DFT results

compound, symmetry, method, remark, result
SbAs2, C2/m, r2SCAN+rVV10, "metallic, and in good metals electrons carry most of the heat", bulk modulus divided by modulus of rigidity 1.73; longitudinal elastic wave velocity (vl) 3.44 km s⁻¹; shear-wave speed cs 1.97 km s⁻¹; Debye sound velocity vD 2.19 km s⁻¹; Debye temperature θD 223 K; lower limit of lattice thermal conductivity 0.48 W/mK
Cs2InCrCl6, Fm-3m, r2SCAN+U+rVV10, -, "electron effective mass mn* (density of states) 12 m0; electron effective density of states (Nc) at 300 K 1.1e+21 per cm³; spacing of the two lowest conduction bands in the spin channel of the CBM 0.00 eV; effective hole mass 0.36 m0; m*_DOS,h 0.81 m0; effective density of states at the valence band edge at 300 K 1.8e+19 per cm³"
Y2MgPd5Zn2, P4/mbm, r2SCAN meta-GGA, -, unscreened plasma energy of the conduction electrons 4.10 eV; unscreened plasma energy (minimum over polarisation directions) 3.28 eV; plasmonic figure of merit −ε′/ε″ at 633 nm 0.66; solar absorptance of an opaque sample 36 %; T_lum (film thickness 10 nm) 36 %; spectral extent of optical hyperbolicity 0.00 eV
Na2AgSbI6, R3, r2SCAN+rVV10, -, formation energy -0.76 eV/atom
Mg2IrSi, P63/mmc, r2SCAN meta-GGA, -, calculated E_gap 0.00 eV
C10H12N2O6SZn, C2/c, r2SCAN+rVV10, -, calculated E_gap 3.25 eV
NiPt6Sb, Fmmm, r2SCAN meta-GGA, -, nearest-neighbour spacing d(Pt–Pt) 2.75 angstrom; NN Ni–Pt separation 2.76 angstrom; NN Pt–Sb separation 2.76 angstrom
C16H16FN3O4, P-1, r2SCAN+rVV10 shifted to the HSE06 gap, -, direct optical absorption onset E_onset at 1 μm⁻¹ 3.77 eV; calculated E_onset − Eg 0.11 eV; direct optical absorption onset E_onset at 10 μm⁻¹ 3.86 eV; α_dir(589 nm) 0.00 per μm; ideal solar conversion efficiency of a 0.5 micron thick PV cell without phonon-assisted absorption 0.3 %